Computed values

Q: What does PBEsol give for the (100) surface plane of tetragonal BeAg2SnTe4 (I-42m) (6.1 Å thin film)?
A: The surface energy is 0.4 J m⁻².

Task: estimate the HISS result for the (110) surface plane of tetragonal Sc3CoZn2 (P4/mmm) (9.0 Å thin film).
Answer: DOS near EF (about ±0.2 eV) 0.394 states/eV per atom, near-EF spin polarization 16.14 % and largest local spin magnetic moment μ_spin 1.729 μB

Task: estimate the PBEsol result for the (001) surface of Fe5Ni6Ge (Immm) (10.5 Å film).
Answer: surface energy 2.9 J m⁻²

Q: What does r2SCAN give for the point defect In_Mo (site 1 of 2) in β-MgMoO4 (C2/m) (1 of 4 replaced)?
A: The total magnetization of the cell is 3 μB and the largest local spin magnetic moment μ_spin is 0.580 μB.

Q: What does PET-OMAD-S (machine-learned potential) give for the (10-10) surface plane of rhombohedral SrCa2MgAu4 (R-3m) (5.7 Å thin film)?
A: The surface energy is 0.7 J m⁻².

Task: estimate the HSEsol result for the (100) surface of TiB (Cmcm) (9.8 Å film) (remark: doubtful: it includes the strain energy of another functional's geometry).
Answer: surface energy 3.7 J m⁻²

Q: What does PBEsol give for the (10-10) surface of AuCoO2 (R-3m) (8.3 Å film)?
A: The net magnetization is 0.2 μB per atom.

Q: What does r2SCAN give for the point defect Se_Cl in hexagonal La5Sn3Cl (P6_3/mcm) (1 of 4 replaced)?
A: The cell parameter a is 9.665 Å, the unit cell dimension c is 7.006 Å, the ⟨d⟩ from the doped site to its 8 NNs is 3.165 Å and the relative variation of the volume per atom is 0.746 %.

Q: What does HSE06 give for the point defect Y_Te in beta-TeO3 (1 of 8 replaced) (remark: doubtful: it includes the strain energy of another functional's geometry)?
A: The ΔE_sub is 0.5 eV.

Task: estimate the PBEsol result for tetragonal Sn2HgS3 (I4/mmm).
Answer: elastic stiffness c33 98.77 GPa, elastic stiffness c44 10.24 GPa, Hill-averaged Poisson ratio 0.360, speed of sound (longitudinal, polycrystalline) 3.740 km s⁻¹, aggregate shear-wave velocity VS 1.750 km s⁻¹ and Debye characteristic temperature from elastic data 208.1 K

Task: estimate the HSE06 result for the (010) surface plane of orthorhombic Cd4ZnS4Se (Imm2) (8.1 Å thin film).
Answer: valence band maximum below the vacuum level 6.4 eV

Task: estimate the PBEsol result for the (010) surface plane of monoclinic La3RuTe (C2/m) (4.3 Å thin film).
Answer: DOS near EF (about ±0.2 eV) 0.862 states/eV per atom

Q: What does mBEEF give for the (100) surface of Mg5STe4 (I-4m2) (4.5 Å film) (remark: doubtful: the cells may differ in a second way, such as a distortion that only some of them made, so their differences needn't come from the stated change)?
A: The valence band maximum below the vacuum level is 6.0 eV.

Q: What does PBEsol give for the (010) surface plane of orthorhombic B5P2AsSb2 (Imm2) (3.4 Å thin film)?
A: The valence band maximum below the vacuum level is 5.2 eV.

Task: estimate the LDA result for the (11-20) surface plane of rhombohedral MgCd3ZnTe5 (R3m) (9.0 Å thin film).
Answer: conduction band minimum below the vacuum level 3.8 eV

Task: estimate the r2SCAN result for the point defect W_I (site 2 of 4) in triclinic NaAuI4O12 (P1) (1 of 8 replaced).
Answer: calculated ε(lowest unoccupied) − ε(highest occupied) 0.746 eV

Q: What does HSE06 give for Pb3GeSi14C2 (Pm) (remark: doubtful: it includes the strain energy of another functional's geometry)?
A: The formation enthalpy is 0.4 eV atom⁻¹.

Q: What does PBEsol give for a neutral H interstitial in NbV2 (Fd-3m) (24-atom cell)?
A: The DOS near EF (about ±0.4 eV) is 1.153 states/eV per atom.

Q: What does r2SCAN give for tetragonal Ta3W4Cr (P4/mmm)?
A: The cell parameter a is 3.174 Å and the unit cell dimension c is 12.73 Å.

Q: What does HSE06 give for the neutral point defect V_In in a sheet of InSe2 (24-atom simulation cell)?
A: The calculated largest spacing between adjacent energy levels near the Fermi level is 0.805 eV and the calculated ε(lowest unoccupied) − ε(highest occupied) is 0.000 eV.

Task: estimate the r2SCAN result for the (110) surface of NbVFe2 (P4/mmm) (5.9 Å film) (remark: doubtful).
Answer: DOS near EF (about ±0.2 eV) 0.939 states/eV per atom, near-EF spin polarization -15.42 % and largest local spin magnetic moment μ_spin 2.226 μB

Q: What does r²SCAN+rVV10 give for C substituting for N in Co8N (Fm-3m) (1 in 4)?
A: The DOS near EF (about ±0.4 eV) is 0.850 states/eV per atom, the near-EF spin polarization is -65.85 %, the total magnetization of the cell is 54.36 μB and the largest local spin magnetic moment μ_spin is 2.114 μB.

Task: estimate the OFR2 result for Hf substituting for Sn in alpha-Sn (Fd-3m) (1 in 32) (remark: doubtful: it includes the strain energy of another functional's geometry).
Answer: ΔE_sub 2.0 eV

Task: estimate the r2SCAN result for the point defect Sb_Ge in cubic Cu7Ge (Fm-3m) (1 of 4 replaced) (remark: doubtful).
Answer: ΔE_sub 0.6 eV